DFT results

otherwise hydrogen-covered Si₀.₂₅Ge₀.₇₅(001)-(2×1) surface, epitaxially strained to the Si lattice parameter (−3.0%), reaction SiHCl3(g) → SiHCl2* + Cl* (dissociative adsorption) at the two atoms of one dimer (bare Si and bare Si), 2.36 nm² slab cell
functional: rev-vdW-DF2//r2SCAN+rVV10
remark: r2SCAN+rVV10 missed its lab check on barriers; a barrierless path may exist; one random arrangement of the alloy
transition-state energy relative to the adsorbed state: 0.26 eV
energy of the transition state above the separated reactants: -0.12 eV
Ea,rev: 2.05 eV
energetic span δE, max(Ej − Ei) with state j after state i: 0.26 eV

rutile TiO₂ supercell (8 formula units) with 1 Hf substituting for Ti, C2/m film in (110) orientation, strained 0% along both in-plane directions
functional: DD-PBE0 on r2SCAN+rVV10 geometries
remark: not checked against measurements; for one orientation of the dopants
calculated Eg: 3.2 eV

Si₃N₄ on (001) silicon, model's only N atom bonded to two Si in the amorphous Si3N4 in a stack
functional: PBEsol on HSE06 geometries
remark: atoms' shifts narrowly missed their lab check; one small model of the interface
initial-state ΔEB(N 1s) relative to the mean EB inside amorphous Si₃N₄: -1.28 eV

pristine TiN(100), reaction WCl5 → WCl4* + Cl* at a full inhibitor layer of aniline (bound by aniline → C6H6N* + ½ H2; 4.5 per nm²), lateral cell area: 1.78 nm²
functional: rev-vdW-DF2//r2SCAN+rVV10
remark: not checked against measurements
reaction energy to the adsorbed products, relative to the separated reactants: -0.08 eV

gaseous Pd(hfac), name: (hexafluoroacetylacetonato)palladium
functional: binary-encounter-Bethe (BEB) theory on Hartree-Fock orbitals with an ωB97M-V threshold
remark: not checked against measurements; its ionization threshold is unsure; Hartree-Fock's electronic state may differ from DFT's
σ_max (total electron-impact ionization): 20.1 Å²
electron ionization (EI) cross-section peak energy: 108 eV

alpha-Al₂O₃, Oᵢ defect, charge +2, spin 1, about C1 symmetry, nucleus: O with 4 Al at 1.88 to 2.02 Å, 3.48 Å from the atom with the most spin
functional: HSE
remark: a lower, rearranged state exists; the ground state is unsure
¹⁷O principal hyperfine coupling constant (smallest in magnitude): -0.90 MHz
¹⁷O A-tensor eigenvalue of intermediate magnitude: -1.03 MHz
¹⁷O HFC principal value Aii (greatest in magnitude): -7.61 MHz
core-polarization contribution to the ¹⁷O isotropic hyperfine coupling constant: 1.71 MHz

diffusion of the Ti self-interstitial along the (011) twin boundary in C54 TiSi2, axis convention a < b < c (shortest to longest)
functional: r²SCAN
remark: not checked against measurements; a path might leave an antisite behind
energy barrier to migration along [100]: 2.23 eV
energy barrier to migration along [011̄]: 1.13 eV
minimum migration barrier over directions, relative to the bulk value: 0.05 eV
migration barrier in the easiest direction minus the bulk's, plus the segregation energy: -1.52 eV

organosilicate glass (SiCOH) with CH3/Si = 1 (Si₂₂C₂₂O₃₃H₆₆ model), reaction Si-O + HF → Si-F + H-O of one molecule with one Si-O bond, at one Si–O–Si linkage of 137°, 1.64 Å breaking bond selected for a low-energy saddle point, target Si bonded to 2 O and 2 C, leaving O to 2 Si
functional: r2SCAN+rVV10
remark: barely checked against measurements; the glass is a bond-switching model; probably about 0.2 eV too low, to judge by coupled cluster on molecules; the highest of 2 saddles
relative TS energy ΔETS (w.r.t. the gas-phase reactant and guest-free glass): 0.58 eV
activation energy relative to the molecule's lowest-energy state next to the bond: 1.08 eV

single Ta-for-Co substitution 0.9 Å under the mixed Co–Si termination of CoSi(100)
functional: BEEF-vdW on rescaled rev-vdW-DF2 geometries
remark: the same calculation in rev-vdW-DF2 missed its lab check on pure metals
impurity segregation energy, E(this site) − E(same site type 4.3 Å deep): -1.51 eV

otherwise adsorbate-free Si(001) 2×1 surface with one C atom in the subsurface directly under the adsorption site, reaction SiH2* → SiH* + H* (decomposition of an adsorbed fragment; the group's H moves to a surface Si atom that is bonded to its site) bridging neighbouring atoms of two dimers in one row (Si and Si), 2.36 nm² slab cell
functional: HSE06-D3(BJ)//r2SCAN+rVV10
remark: not checked against measurements
reaction energy for forming the product at the most favorable site found: -0.57 eV

pair of neutral C and Ag atoms in vacuum, lowest state found, classical two-body scattering using the repulsive portion of V(R), COM collision energy
functional: scalar-relativistic MP2
remark: not checked against measurements
transport cross section at 100 eV: 2.44 Å²
transport cross section at 300 eV: 1.47 Å²
transport cross section at 1000 eV: 0.720 Å²
transport cross section at 3000 eV: 0.315 Å²

the gas-phase reaction MoOF4 + Si(NH2)(OSiH3)3 → MoO(NHSi(OSiH3)3)F3 + HF, second reactant: a molecular model of an amino group on oxide; surface modeled: silicon oxynitride
functional: transition-state theory with Eckart tunneling on PBE0-D3(BJ)//ωB97X-D3(BJ)
remark: not checked against measurements
log10 of the high-pressure-limit rate constant (cm³ molecule⁻¹ s⁻¹) at 100 °C: -18.6
log10 of the high-pressure-limit rate constant (cm³ molecule⁻¹ s⁻¹) at 200 °C: -18.1
log10 of the high-pressure-limit rate constant (cm³ molecule⁻¹ s⁻¹) at 300 °C: -17.7
log10 of the high-pressure-limit rate constant (cm³ molecule⁻¹ s⁻¹) at 400 °C: -17.4

clean W(110), Mo(C6H6)2 adsorbed on a full inhibitor layer of bis(dimethylamino)dimethylsilane (bound by SiMe2(NMe2)2 → SiC4H12N* + C2H6N*; 1.3 per nm²), less one molecule per cell,, lateral cell area: 1.48 nm²
functional: r2SCAN+rVV10
remark: not checked against measurements; a structure isn't fully relaxed
energy change on adsorption of the intact molecule (negative if bound): -4.17 eV

intermediate of the gas-phase reaction SiCl(CH3)3 + Si(NH2)4 → Si(CH3)3(NHSi(NH2)3) + HCl, singlet, whose only reacting bonds are the old H-N and the new Si-N; second reactant: a molecular model of an amino group; surface modeled: silicon nitride
functional: ωB97X-D3(BJ)
ΔS(298 K, 1 bar) relative to separated reactants: -160.7 J/(mol K)
Hirshfeld fragment charge (first reactant): -0.26 e

reaction Si(CF₃)₃(g) + e⁻ → Si(CF₃)₂⁻(g) + CF₃(g)
functional: ωB97M-V//ωB97X-D3(BJ)
remark: not checked against measurements
minimum energy thermochemically required for the reaction at 0 K: -0.04 eV

Co at the coincidence interface of Cu(111) with bcc Ta(110), one solute atom per 0.78 nm², matched at 14:10 surface cells, rotated by 10.2°, Ta strained by 3.1% and -2.7%
functional: RPBE
remark: the same calculation in r2SCAN missed its lab check; an idealized interface, with no sites tried inside the Ta; the conductor would break within itself first
Rice-Wang embrittlement energy per solute atom, signed negative for embrittlers and positive for cohesion enhancers, solute ending up on the Ta fracture surface: -0.13 eV

Si(100)-(2×1), with one H on each dimer atom, etch step (*Si)SiF3 → *SiF + SiF2(g) (SiF2 leaving; once the site has reacted with 2 HF), 1.18 nm² cell
functional: ωB97M-V//r2SCAN+rVV10 with a CCSD(T) cluster correction
remark: r2SCAN+rVV10 missed its lab check on barriers
forward activation energy: 2.34 eV
reverse reaction barrier with the products still adsorbed: 0.58 eV
overall barrier height with desorption, max(Ej − Ei) for state j after state i: 2.34 eV

β-Si₃N₄(101̄0) with 4.5 surface NH₂ and 4.5 surface NH species per square nanometre, reaction N-H* + SiMe3(NMe2) → N-SiMe3* + HNMe2 (first ligand exchange), 1.32 nm² slab cell
functional: RPBE//r2SCAN+rVV10
remark: r2SCAN+rVV10 missed its lab check on barriers
transition-state energy relative to the adsorbed state: 2.08 eV
energy of the transition state above the separated reactants: 2.44 eV
reverse activation barrier measured from the adsorbed final state: 1.72 eV
overall kinetic barrier for reaction and desorption (largest cumulative climb between any state and a later one): 2.44 eV

gaseous Si(NMe2)3, name: tris(dimethylamido)silicon
functional: binary-encounter-Bethe (BEB) theory on Hartree-Fock orbitals with an ωB97M-V threshold
remark: not checked against measurements
total electron impact ionisation cross-section at 8 eV: 0.427 Å²
total electron impact ionisation cross-section at 10 eV: 0.955 Å²
total electron impact ionisation cross-section at 12 eV: 1.99 Å²
total electron impact ionisation cross-section at 15 eV: 3.94 Å²
total electron impact ionisation cross-section at 20 eV: 9.28 Å²
total electron impact ionisation cross-section at 30 eV: 17.6 Å²

Al3Li [Pm-3m], Cl on Al's site
functional: GGA-PBEsol
remark: not checked against measurements; may not be converged with the cell's size
ΔEf relative to the most stable Cl site (Al-rich limit set by E_f = 0 for a native defect): 0.00 eV
ΔEf relative to the most stable Cl site (Li-rich limit set by E_f = 0 for a native defect): 0.00 eV
formation energy relative to the most stable Cl site, at the midpoint of the chemical potential range: 0.00 eV

AlRu [Pm3̄m], random substitution of aluminum by molybdenum, concentration 24% on the aluminum sublattice, 11.8 per 100 sites overall
functional: LDA on PBEsol geometries
density of states at the Fermi level: 0.39 states/(eV atom)

Ge(GeH₃)₂F-GeH₃ + F⁻ reaction in water (Ge-Ge cleavage, Ge cluster model), 3 additional explicit H₂O, etchant at 1 mol L⁻¹, associative reaction path
functional: r2SCAN-D4/SMD//B3LYP-D4
remark: this method missed its lab check; ωB97M-V's barriers for Ge and SiGe are far above those from measured etch rates
Δ‡G at 25 °C (greatest increase from the reactants or any preceding local minimum): 119.2 kJ mol⁻¹
log10 of the reaction rate per bond in 1/s from the Eyring equation at 25 °C with 1 M etchant: -8.1

amorphous InGaZnO4, O atom (bonded to 1 In, 2 Ga and 1 Zn; 2.85 Å from the defect) at an O vacancy (charge 0; the missing O was bonded to 2 Ga and 1 Zn; nearest metals Ga at 1.4 Å, Ga at 1.5 Å, Zn at 2.8 Å, In at 2.9 Å and In at 3.4 Å)
functional: HSE06 on r2SCAN geometries
remark: such values missed their lab check; a learned potential made the glass; includes a lasting rearrangement of the glass; the sign means little, as η is near 1
NQCC C_Q for ¹⁷O: 3.06 MHz

amorphous HfO₂ with 6.7 OH/nm², reaction Hf(MeCp)2Me2 → Hf(MeCp)2Me* + Me* (Hf(MeCp)2Me2 = dimethylbis(methylcyclopentadienyl)hafnium), lateral cell area: 1.19 nm²
functional: rev-vdW-DF2//r2SCAN+rVV10
remark: r2SCAN+rVV10 missed its lab check on barriers; a lower path may exist; crowded by its periodic images; one patch of a glass that a learned potential made; other bonds change too
ΔE‡ (from the adsorbed state): 1.52 eV